(0001) FeIr2B surface (P6_3/mmc) by DFT (r2SCAN) → surface energy 2.45 J/m²
Ag4PtSe3 (P3) by r²SCAN+rVV10 → density 8.84 g/cm³, energy above competing phases 52 meV/atom, cohesive energy 3.52 eV/atom, states at Fermi level 0.28 per eV per atom
BiOF (I-4) by DD-RSH-CAM with spin-orbit coupling → theoretical band gap 5.53 eV; vs measured: BiOF (P4/nmm): band gap = 3.4 eV
(111) YAlB4 surface (P4/mmm) by DFT (r2SCAN) → surface energy 1.30 J/m²